Computed values

AuLu2LiO2Te2 in P-4m2, #115 by HSE → computed band gap 1.20 eV
PdCo5 in P-3m1, #164, P = 5 GPa by r²SCAN → magnetic moment 1.60 μ_B/atom